First-principles data

formula & space group & system & functional & remark & result \\
\hline
CaPdSn2 & Cmcm & r2SCAN structure, axes a < c < b & r²SCAN & - & ballistic-limit conductance per cross-sectional area, current crossing the (001) plane 0.429 ×10¹⁵ S/m²; ballistic-limit conductance per cross-sectional area, current crossing the (100) plane 0.359 ×10¹⁵ S/m²; ballistic-limit conductance per cross-sectional area, current crossing the (010) plane 0.373 ×10¹⁵ S/m²; ballistic-limit conductance per cross-sectional area, current crossing the (110) plane 0.377 ×10¹⁵ S/m²; ballistic-limit conductance per cross-sectional area, current crossing the (101) plane 0.411 ×10¹⁵ S/m²; ballistic-limit conductance per cross-sectional area, current crossing the (011) plane 0.453 ×10¹⁵ S/m² \\
gas-phase dissociative ionization e⁻ + RuCpMe(CO) → RuCpMe⁺ + CO + 2 e⁻ & - & - & r²SCAN-D4//ωB97X-D3(BJ) & not checked against measurements & thermochemical threshold at 0 K 9.04 eV \\
InGaZnO$_4$ with an amorphous structure & - & O atom (of a hydroxyl; neighbours Ga at 1.84 Å (which has 4 O), In at 2.12 Å (5 O); H at 1.042 Å; 1.04 Å from the defect) at interstitial H (charge +1; as a hydroxyl; nearest metals Ga at 2.3 Å, In at 2.7 Å, In at 2.8 Å, Ga at 2.8 Å and In at 3.0 Å), 1 eV broadening, energies calibrated against the measured ZnO peak & r²SCAN with a full core hole & not checked against measurements; a learned potential made the glass & O K-edge XANES peak height (absolute cross section, peak 1 of 2) 0.88 Mb; σ$_{abs}$ at O K-edge peak 2 of 2 1.46 Mb \\
Al(N(CH$_3$)$_2$)2I adsorbed on the Al-terminated γ-TiAl(110) surface & - & - & rev-vdW-DF2 & this method missed its lab check on binding energies & harmonic-oscillator adsorption free energy at 10 Pa, 200 °C -1.29 eV; harmonic-oscillator adsorption free energy at 10 Pa, 300 °C -0.97 eV; harmonic-oscillator adsorption free energy at 10 Pa, 400 °C -0.64 eV \\
organosilicate glass (SiCOH) with two methyl groups to three Si (modelled as Si27C18O45H54) & - & one Ne atom, at one cell's bottleneck, in a ring of 13 Si and 13 O atoms, centred 1.42 Å from the nearest atom of the undisturbed glass, closest contact Ne to H 2.31 Å, at the transition state & r²SCAN+rVV10 & the glass is a bond-switching model & Bader effective charge of neon -0.02 e; maximum displacement magnitude among the glass matrix atoms 1.44 Å; glass strain energy 0.15 eV \\
amorphous oxide with a metal composition of In:Ga:Zn = 3:1:2 & - & O atom (bonded to 3 In and 1 Ga; to 1 In, 1 Ga and 1 Zn without the defect; 3.98 Å from the defect) at interstitial H (charge -1; as H on metal; nearest metals Zn at 1.7 Å, In at 1.9 Å, Ga at 2.4 Å, Zn at 3.2 Å and In at 3.3 Å) & r²SCAN & not checked against measurements; a learned potential made the glass; usually not the lowest form at this charge; without the cell's charged background, about 0.2 eV higher per unit of positive charge; with the core hole its sign may differ & ΔE$_B$(O 1s, initial state) with respect to the pristine-film O average 0.09 eV; O 1s binding energy shift in the initial-state approximation, relative to the same atom without the defect 0.01 eV \\
Zr$_5$AgSb$_3$ & #193 & geometry optimized at the r²SCAN level & r²SCAN + Boltzmann transport with a constant mean free path & this method missed its lab check; so anisotropic that a polycrystal's value can lie far from the mean & ordinary Hall effect (OHE) coefficient in a weak a-axis magnetic field at 295 K (negative for electrons) -1.93 ×10⁻¹⁰ m³/C; ordinary Hall resistivity per unit field ρ$_H$/B at 295 K for weak B along c (negative for electron-like conduction) -28.2 ×10⁻¹⁰ m³/C; ordinary Hall effect (OHE) coefficient averaged over orientations at 295 K (weak field, negative for electrons) -10.7 ×10⁻¹⁰ m³/C \\
gaseous Mn(OH) & - & name: hydroxomanganese & B2GP-PLYP-D3(BJ)//ωB97X-D3(BJ) & the quintet is spin-contaminated, so the true gap may differ much & quintet electronic energy relative to the septet 0.44 eV \\
gaseous In(acac)⁺ & - & doublet, cation of: (acetylacetonato)indium & ωB97X-D3(BJ) & - & centre-to-ligand In–O distance 2.493 Å; θ_O-In-O 70 degrees \\
bare tungsten(110) & - & reaction Hf(MeCp)2Me(OMe) → C14H19HfO* + H* (by C-H scission; Hf(MeCp)2Me(OMe) = methoxo(methyl)bis(methylcyclopentadienyl)hafnium), 1.13 nm² of surface per supercell & r²SCAN+rVV10 & crowded by its periodic images & QTAIM charge of the reacting C atom at the transition state -0.41 e; QTAIM charge of the reacting H atom at the transition state -0.13 e \\
β-Si$_3$N$_4$(0001) with 6.0 × 10¹⁴ NH$_2$/cm² and 6.0 × 10¹⁴ NH/cm² & - & etch step (*N)2(*NH)GeF + HCl(g) → (*N)2GeClF···*NH2 (HCl adding across the Ge-N back bond (to *NH); Ge in place of the reacting Si atom), simulation box with 1.50 nm² in-plane area & transition-state theory on RPBE//r²SCAN+rVV10 & r2SCAN+rVV10 missed its lab check on barriers; a higher saddle may lie on the way; a proton is already shared or passed in the adsorbed state & common logarithm of the rate coefficient in s⁻¹ for crossing the barrier from the adsorbed state at 25 °C -6.8; common logarithm of the rate coefficient in s⁻¹ for crossing the barrier from the adsorbed state at 250 °C 1.7; common logarithm of the rate coefficient in s⁻¹ for crossing the barrier from the adsorbed state at 600 °C 6.3 \\
tantalum-doped TiO$_2$ (anatase) with titanium vacancies (Ti sites per 12 f.u.: 4 substituted, 1 empty) & - & stress-free P1 structure, lowest-energy arrangement identified, parent anatase axes, a ≤ b & LDA & the same calculation in r2SCAN+rVV10 missed its lab check & polar soft-mode frequency ω$_{SM}$ along a 61 cm-1; frequency of the soft mode polarized along b 189 cm-1; soft phonon frequency for polarization along c 311 cm-1; relative contribution of the soft mode to the lattice dielectric constant along a 0.21; relative contribution of the soft mode to the lattice dielectric constant along b 0.23; soft-mode fraction of the ionic dielectric constant along c 0.24 \\
amorphous oxide with a metal composition of In:Ga:Zn = 1:2:1 & - & O atom (bonded to 2 In, 1 Ga and 1 Zn; 3.61 Å from the defect) at interstitial H (charge -1; as a hydroxyl; nearest metals Ga at 2.4 Å, In at 2.5 Å, Ga at 2.8 Å, Ga at 2.9 Å and In at 3.0 Å) & r²SCAN & not checked against measurements; a learned potential made the glass; it may ionize in a larger cell; metals trap two of the electrons, and in HSE06 such forms are almost never as stable as charge +1; includes a lasting rearrangement of the glass; without the cell's charged background, about 0.2 eV higher per unit of positive charge; with the core hole its sign may differ & ΔE$_B$(O 1s, initial state) with respect to the pristine-film O average -0.06 eV; O 1s binding energy shift in the initial-state approximation, relative to the same atom without the defect -0.10 eV \\
adlayer of atomic Sc on Sc/Si-terminated ScSi(010) (axes c < a < b) & - & slab area 1.16 × 10⁻¹⁴ cm² per cell & rev-vdW-DF2 & not checked against measurements; the program warned about an electronic state & E$_f$ per adsorbate at 10.3 nm⁻² (average, referenced to bulk Sc) 0.23 eV \\
H at an interstitial site in amorphous Ga-Zn oxide (Ga:Zn = 2:1 at. ratio) & - & realization no. 6 of the 168-atom cell, electron chemical potential at the CBM, atomic reference ½H$_2$ & DD-PBE0 & a learned potential made the glass; the activation energy is too high, to judge by measurements & sum of the lowest formation energy and the long-range migration barrier, charge +1 1.73 eV \\
Ru & #225 & nickel on a ruthenium site at a coherent twin boundary (CTB) on (111) & PBEsol on r²SCAN geometries & not checked against measurements & ΔE$_{seg}$ (site adjacent to the fault plane, nearest position, negative = segregation favored) 0.067 eV; ΔE$_{seg}$ (most favorable site near the fault, negative = segregation favored) -0.062 eV \\
thermal ALD of Ni2Si on Ni-terminated δ-Ni2Si(100) (axes b < a < c) from Ni(EtCp)2, then SiCl4, then H2 & - & doses: 10 Pa for 2 s then 100 Pa for 10 s then 100 Pa for 10 s, with 5 s purges & a mean-field microkinetic model on rev-vdW-DF2 (worse than guessing on published processes) & this model missed its lab check; growth from the precursor alone may be false; the model has no sink for the precursor's carbon, so any that stays limits growth; rests on which adsorbates are assumed to crowd each other; the precursor may go on decomposing, so the real window may end far lower; the film may be impure & lower bound of the atomic layer deposition temperature window, scanned over 50–400 °C 100 °C \\
ligand exchange [NbO(OH)₃(H₂O)₂] + C₂H₈O₇P₂ → [NbO(C₂H₆O₇P₂)(OH)(H₂O)₂] + 2 H₂O in water & - & ligand, in any protonation state: 1-hydroxyethane-1,1-diphosphonate & r²SCAN-D4/SMD//B3LYP-D4 with no outer waters & not checked against measurements, and ωB97M-V/SMD's mean absolute error on binding constants is 8.1 log units & log10 equilibrium constant (25 °C) 12.4 \\
gas-phase reaction TiCl4 + cyclo[CH2SiH2CH2SiH2] → Ti(CH2SiH2CH2SiH2Cl)Cl3 & - & second reactant: a molecular model of a carbosilane ring of two Si; surface modeled: a low-k organosilicate & ωB97X-D3(BJ) & - & entropy change of the reaction at 298 K and 1 bar -141.4 J/(mol K); zero-point energy correction to the reaction enthalpy 3.7 kJ mol⁻¹ \\
corundum (Al$_2$O$_3$) & - & hydrogen–magnesium complex (H$_{\mathrm{i}}$–Mg$_{\mathrm{Al}}$), charge +2, spin 1, about C1 symmetry, nucleus: H with 1 O at 0.99 Å, part of the defect, 2.9 Å from the atom with the most spin & HSE & - & A$_{iso}$(¹H) -0.28 MHz; axial component b of the ¹H hyperfine tensor (with A∥ = a + 2b) 2.29 MHz; local spin population from Voronoi analysis 0.001 electrons \\
Si(100)-(2×1), with one H on each dimer atom, after replacing 5.1 H per nm² by Cl & - & removal of one surface atom as SiCl(g), 1.18 nm² cell & RPBE//r²SCAN+rVV10 & not checked against measurements; an upper bound & lowest removal energy found among the sites, with any ligands supplied by the surface 5.10 eV \\
gaseous Ge(OEt)4 & - & name: tetraethoxygermane & ωB97M-V//ωB97X-D3(BJ) & the ion is at best metastable & O-centred 2p character of the orbital holding the additional electron in the structurally relaxed anion 34 %; Ge-centred 4p character of the orbital holding the additional electron in the structurally relaxed anion 26 %; Ge-centred 4s character of the orbital holding the additional electron in the structurally relaxed anion 26 %; C-centred 2p character of the orbital holding the additional electron in the structurally relaxed anion 5 %; r$_{rms}$ (added-electron orbital, anion at its optimized geometry) 1.9 Å \\
amorphous oxide with a metal composition of In:Ga:Zn = 1:3:6 & - & Zn atom (bonded to 4 O; 3.86 Å from the defect) at an O vacancy holding one H (charge -1; as H on metal; the missing O was bonded to 2 Ga and 1 Zn; nearest metals Ga at 1.8 Å, Zn at 2.0 Å, Ga at 2.4 Å, Zn at 2.5 Å and Zn at 3.1 Å) & LAK on r²SCAN geometries & such values missed their lab check; a learned potential made the glass; it may ionize in a larger cell; metals trap two of the electrons, and in HSE06 such forms are almost never as stable as charge +1 & C_Q (e²qQ/h) of ⁶⁷Zn 28.0 MHz \\
reaction SiC* → C* + Si* on Si-terminated TaSi2(10-12) & - & - & optB88-vdW//rev-vdW-DF2 & not checked against measurements; the surface itself rearranges & energy change of the surface reaction, each species adsorbed on its own 0.88 eV \\